HSE12s predicts that CuRuLaB2 (space group I-4m2) has an elastic constant C33 of 177.5 GPa, an elastic constant C44 of 60.22 GPa, a Poisson's ratio (Hill average) of 0.253, a longitudinal speed of sound in a polycrystal of 5.643 km/s, a transverse speed of sound in a polycrystal of 3.243 km/s and an elastic Debye temperature of 439.5 K.
GGA-PBEsol gives Al2MgGeN4 (space group I-42m) an elastic constant C33 of 234.7 GPa, an elastic constant C44 of 156.0 GPa, a Poisson's ratio (Hill average) of 0.268, a longitudinal speed of sound in a polycrystal of 8.995 km/s, a transverse speed of sound in a polycrystal of 5.062 km/s and an elastic Debye temperature of 751.9 K.
N12 predicts that AlScYN3 (space group P3m1) has an elastic constant C33 of 434.1 GPa, an elastic constant C44 of 124.4 GPa, a Poisson's ratio (Hill average) of 0.254, a longitudinal speed of sound in a polycrystal of 8.487 km/s, a transverse speed of sound in a polycrystal of 4.874 km/s and an elastic Debye temperature of 723.5 K.
HSE gives BaCaZn2Sn2 (space group P-3m1) an elastic constant C33 of 41.47 GPa, an elastic constant C44 of 31.37 GPa, a Poisson's ratio (Hill average) of 0.186, a longitudinal speed of sound in a polycrystal of 3.900 km/s, a transverse speed of sound in a polycrystal of 2.421 km/s and an elastic Debye temperature of 261.0 K.
GGA-PBEsol gives Al3Co2Ag (space group P4/mmm) an elastic constant C33 of 160.7 GPa, an elastic constant C44 of 87.12 GPa, a Poisson's ratio (Hill average) of 0.304, a longitudinal speed of sound in a polycrystal of 6.040 km/s, a transverse speed of sound in a polycrystal of 3.208 km/s and an elastic Debye temperature of 456.1 K.
r²SCAN predicts that CuSrSeF (space group P4/nmm) has an elastic constant C33 of 87.08 GPa, an elastic constant C44 of 11.17 GPa, a Poisson's ratio (Hill average) of 0.363, a longitudinal speed of sound in a polycrystal of 4.102 km/s, a transverse speed of sound in a polycrystal of 1.903 km/s and an elastic Debye temperature of 242.6 K.
GGA-PBEsol gives LaCuBN (space group P4/nmm) an elastic constant C33 of 233.0 GPa, an elastic constant C44 of 75.39 GPa, a Poisson's ratio (Hill average) of 0.295, a longitudinal speed of sound in a polycrystal of 5.779 km/s, a transverse speed of sound in a polycrystal of 3.114 km/s and an elastic Debye temperature of 437.8 K.
GGA-PBEsol gives BiAlMg2O6 (space group R3) an elastic constant C33 of 270.1 GPa, an elastic constant C44 of 91.02 GPa, a Poisson's ratio (Hill average) of 0.262, a longitudinal speed of sound in a polycrystal of 6.918 km/s, a transverse speed of sound in a polycrystal of 3.927 km/s and an elastic Debye temperature of 590.6 K.
HSE predicts that Sn2SiGe3 (space group P3m1) has an elastic constant C33 of 138.3 GPa, an elastic constant C44 of 38.90 GPa, a Poisson's ratio (Hill average) of 0.221, a Vickers hardness (empirical estimate) of 6.469 GPa, a longitudinal speed of sound in a polycrystal of 4.845 km/s and a transverse speed of sound in a polycrystal of 2.899 km/s.
r2SCAN+rVV10 predicts that GaHgI (space group P3m1) has an elastic constant C33 of 20.97 GPa, an elastic constant C44 of 14.51 GPa, a Poisson's ratio (Hill average) of 0.293, a longitudinal speed of sound in a polycrystal of 2.101 km/s, a transverse speed of sound in a polycrystal of 1.136 km/s and an elastic Debye temperature of 119.6 K.
HSE predicts that Al6Zr2Y (space group P6/mmm) has an elastic constant C33 of 170.3 GPa, an elastic constant C44 of 92.96 GPa, a Poisson's ratio (Hill average) of 0.188, a longitudinal speed of sound in a polycrystal of 7.028 km/s, a transverse speed of sound in a polycrystal of 4.358 km/s and an elastic Debye temperature of 538.7 K.
GGA-PBEsol predicts that AlZn3La (space group I4mm) has an elastic constant C33 of 112.1 GPa, an elastic constant C44 of 51.14 GPa, a Drude plasma energy (mean over directions) of 5.144 eV, a Drude plasma energy (in the basal plane) of 5.040 eV, a Drude plasma energy (along c) of 5.346 eV and a resistivity times mean free path, ρλ (mean over directions) of 13.14 10⁻¹⁶ Ω m².
GGA-PBEsol gives BaPt3Ga4 (space group P4/mmm) an elastic constant C33 of 136.7 GPa, an elastic constant C44 of 33.92 GPa, a Poisson's ratio (Hill average) of 0.392, a longitudinal speed of sound in a polycrystal of 3.540 km/s, a transverse speed of sound in a polycrystal of 1.490 km/s and an elastic Debye temperature of 186.6 K.
r²SCAN gives SnSi2 (space group I-4m2) an elastic constant C33 of 122.6 GPa, an elastic constant C44 of 58.87 GPa, a Poisson's ratio (Hill average) of 0.227, a Vickers hardness (empirical estimate) of 7.359 GPa, a longitudinal speed of sound in a polycrystal of 5.922 km/s and a transverse speed of sound in a polycrystal of 3.520 km/s.
GGA-PBEsol gives ZrNi6Al (space group P4/mmm) an elastic constant C33 of 264.5 GPa, an elastic constant C44 of 126.5 GPa, a Poisson's ratio (Hill average) of 0.304, a longitudinal speed of sound in a polycrystal of 6.174 km/s, a transverse speed of sound in a polycrystal of 3.275 km/s and an elastic Debye temperature of 479.3 K.
GGA-PBEsol gives AgIrTi4 (space group P4/mmm) an elastic constant C33 of 178.8 GPa, an elastic constant C44 of 96.00 GPa, a Drude plasma energy (mean over directions) of 3.424 eV, a Drude plasma energy (in the basal plane) of 3.670 eV, a Drude plasma energy (along c) of 2.869 eV and a resistivity times mean free path, ρλ (mean over directions) of 15.88 10⁻¹⁶ Ω m².
GGA-PBEsol gives LiCaAs (space group I4/mmm) an elastic constant C33 of 95.56 GPa, an elastic constant C44 of 17.73 GPa, a Poisson's ratio (Hill average) of 0.247, a longitudinal speed of sound in a polycrystal of 5.007 km/s, a transverse speed of sound in a polycrystal of 2.903 km/s and an elastic Debye temperature of 346.5 K.
GGA-PBEsol predicts that B2NP (space group P-4m2) has an elastic constant C33 of 505.0 GPa, an elastic constant C44 of 249.3 GPa, a Poisson's ratio (Hill average) of 0.146, a Vickers hardness (empirical estimate) of 32.46 GPa, a longitudinal speed of sound in a polycrystal of 12.71 km/s and a transverse speed of sound in a polycrystal of 8.181 km/s.
GGA-PBEsol gives Co2LaGeSi (space group I4mm) an elastic constant C33 of 153.8 GPa, an elastic constant C44 of 99.98 GPa, a Drude plasma energy (mean over directions) of 3.871 eV, a Drude plasma energy (in the basal plane) of 3.123 eV, a Drude plasma energy (along c) of 5.043 eV and a resistivity times mean free path, ρλ (mean over directions) of 13.70 10⁻¹⁶ Ω m².
r²SCAN gives Ni2CuAl3 (space group P-3m1) an elastic constant C33 of 333.3 GPa, an elastic constant C44 of 72.22 GPa, a Poisson's ratio (Hill average) of 0.285, a longitudinal speed of sound in a polycrystal of 6.758 km/s, a transverse speed of sound in a polycrystal of 3.703 km/s and an elastic Debye temperature of 535.9 K.
GGA-PBEsol gives Zr2HfN3 (space group P-6m2) an elastic constant C33 of 550.4 GPa, an elastic constant C44 of 127.3 GPa, a Poisson's ratio (Hill average) of 0.249, a longitudinal speed of sound in a polycrystal of 7.121 km/s, a transverse speed of sound in a polycrystal of 4.114 km/s and an elastic Debye temperature of 599.6 K.
HSE gives ZnCaSr (space group P4/nmm) an elastic constant C33 of 34.51 GPa, an elastic constant C44 of 10.47 GPa, a Poisson's ratio (Hill average) of 0.312, a longitudinal speed of sound in a polycrystal of 3.313 km/s, a transverse speed of sound in a polycrystal of 1.731 km/s and an elastic Debye temperature of 174.2 K.
GGA-PBEsol predicts that Zr2LaKO6 (space group P4/mmm) has an elastic constant C33 of 347.8 GPa, an elastic constant C44 of 68.32 GPa, a Poisson's ratio (Hill average) of 0.280, a longitudinal speed of sound in a polycrystal of 7.198 km/s, a transverse speed of sound in a polycrystal of 3.982 km/s and an elastic Debye temperature of 549.4 K.
GGA-PBEsol predicts that MgCaNa2As2 (space group P-4m2) has an elastic constant C33 of 57.11 GPa, an elastic constant C44 of 6.57 GPa, a Poisson's ratio (Hill average) of 0.307, a longitudinal speed of sound in a polycrystal of 4.072 km/s, a transverse speed of sound in a polycrystal of 2.149 km/s and an elastic Debye temperature of 242.4 K.
GGA-PBEsol predicts that InB3P2Sb2 (space group P-4m2) has an elastic constant C33 of 190.9 GPa, an elastic constant C44 of 78.96 GPa, a Poisson's ratio (Hill average) of 0.233, a Vickers hardness (empirical estimate) of 9.920 GPa, a longitudinal speed of sound in a polycrystal of 5.963 km/s and a transverse speed of sound in a polycrystal of 3.520 km/s.
GGA-PBEsol gives Ti2Ag2C (space group R-3m) an elastic constant C33 of 214.3 GPa, an elastic constant C44 of 52.20 GPa, a Drude plasma energy (mean over directions) of 2.513 eV, a Drude plasma energy (in the basal plane) of 2.438 eV, a Drude plasma energy (along c) of 2.657 eV and a resistivity times mean free path, ρλ (mean over directions) of 23.34 10⁻¹⁶ Ω m².
GGA-PBEsol gives NiB4 (space group R-3m) an elastic constant C33 of 587.0 GPa, an elastic constant C44 of 214.6 GPa, a Poisson's ratio (Hill average) of 0.239, a longitudinal speed of sound in a polycrystal of 10.14 km/s, a transverse speed of sound in a polycrystal of 5.936 km/s and an elastic Debye temperature of 1015 K.
GGA-PBEsol predicts that CuLaBaO4 (space group I4mm) has an elastic constant C33 of 179.1 GPa, an elastic constant C44 of 61.67 GPa, a Poisson's ratio (Hill average) of 0.312, a longitudinal speed of sound in a polycrystal of 5.500 km/s, a transverse speed of sound in a polycrystal of 2.873 km/s and an elastic Debye temperature of 400.1 K.
r²SCAN gives In4BSb5 (space group R3m) an elastic constant C33 of 102.0 GPa, an elastic constant C44 of 21.47 GPa, a Poisson's ratio (Hill average) of 0.305, a Vickers hardness (empirical estimate) of 3.218 GPa, a longitudinal speed of sound in a polycrystal of 3.679 km/s and a transverse speed of sound in a polycrystal of 1.948 km/s.
GGA-PBEsol predicts that ZnAgPt2 (space group P4/mmm) has an elastic constant C33 of 224.1 GPa, an elastic constant C44 of 81.84 GPa, a Drude plasma energy (mean over directions) of 7.296 eV, a Drude plasma energy (in the basal plane) of 7.493 eV, a Drude plasma energy (along c) of 6.887 eV and a resistivity times mean free path, ρλ (mean over directions) of 9.162 10⁻¹⁶ Ω m².
GGA-PBEsol predicts that Nb2Ta2CN (space group P3m1) has an elastic constant C33 of 458.5 GPa, an elastic constant C44 of 109.5 GPa, a Drude plasma energy (mean over directions) of 4.979 eV, a Drude plasma energy (in the basal plane) of 4.785 eV, a Drude plasma energy (along c) of 5.347 eV and a resistivity times mean free path, ρλ (mean over directions) of 11.54 10⁻¹⁶ Ω m².
GGA-PBEsol gives Zr2Nb2Cu (space group I4/mmm) an elastic constant C33 of 159.0 GPa, an elastic constant C44 of 44.11 GPa, a Drude plasma energy (mean over directions) of 4.631 eV, a Drude plasma energy (in the basal plane) of 5.160 eV, a Drude plasma energy (along c) of 3.330 eV and a resistivity times mean free path, ρλ (mean over directions) of 9.146 10⁻¹⁶ Ω m².